First-principles data

* 1T-hafnium(IV) sulfide, germanium atom occupying a sulfur lattice site: DD-RSH-CAM transition level above valence band (0/-1) 1.53 eV, transition level below conduction band (0/-1) 0.51 eV
* alpha-gallium mononitride, interstitial tantalum: r2SCAN with HSE06 band edges (remark: a lower state may be missing; spin-orbit coupling matters here, and is left out; less sure for a partly filled d or f shell; an unsure finite-size correction; the host's gap may be too narrow; the guest may have taken a host atom's site) transition level above valence band (+3/+2) 2.32 eV, transition level below conduction band (+3/+2) 0.89 eV
* trigonal tellurium, substitutional silicon atom: DD-RSH-CAM + a hydrogenic model with r2SCAN's band mass (remark: an unsure finite-size correction; not converged with the cell's size; spin-orbit coupling matters here, and is left out; this method missed its lab check) transition level above valence band (0/-1) 0.00 eV, transition level below conduction band (0/-1) 0.44 eV
* α-Ga2O3 (R-3c), C on Ga's site: HSE06 + a hydrogenic model with r2SCAN's band mass (remark: the host's gap may be too narrow; this method missed its lab check) transition level above valence band (+1/0) 4.62 eV, transition level below conduction band (+1/0) 0.02 eV
* sapphire (aluminium oxide), interstitial carbon, spin magnetic moments of 1 and 0 μB in charge states +1 and 0, respectively, metastable in charge state +1: DD-r2SCAN (remark: one charge is never the lowest (negative U); a lower electronic state was found) transition level above valence band (+1/0) 4.80 eV, transition level below conduction band (+1/0) 5.35 eV
* cubic perovskite strontium titanium oxide, interstitial fluorine: DD-RSH-CAM (remark: a lower state may be missing; this method missed its lab check) transition level above valence band (+1/-1) 2.77 eV, transition level below conduction band (+1/-1) 1.50 eV
* isolated molybdenum adatom on an unsupported 2H-MoSe2 monolayer: dielectric-dependent range-separated hybrid r2SCAN (remark: the same atoms are lower as another defect; such values missed their lab check) transition level above valence band (+1/0) 1.24 eV, transition level below conduction band (+1/0) 1.19 eV, transition level relative to the vacuum level (+1/0) -4.74 eV, transition level above valence band (0/-1) 2.17 eV, transition level below conduction band (0/-1) 0.27 eV, transition level relative to the vacuum level (0/-1) -3.82 eV
* vacancy of W beside an adatom of H in free-standing monolayer 2H-WS2: r2SCAN+rVV10 (remark: such values missed their lab check) transition level above valence band (+1/0) 0.17 eV, transition level below conduction band (+1/0) 1.81 eV, transition level relative to the vacuum level (+1/0) -5.79 eV, transition level above valence band (0/-1) 1.15 eV, transition level below conduction band (0/-1) 0.82 eV, transition level relative to the vacuum level (0/-1) -4.80 eV